{"compound": "orthorhombic antipolar polymorph of ZrO2 with Pbca symmetry", "system": "epitaxially strained to the (011) plane of the polar phase at -2% biaxial strain, in its own lowest-energy orientation", "method": "HSE06 on r2SCAN+rVV10 geometries", "remark": "not checked against measurements", "calculated band-gap energy [eV]": 5.5}